Computed values

orthorhombic Al₂B₃N₄As (Imm2) | DFT-r2SCAN | computed band gap 0.76 eV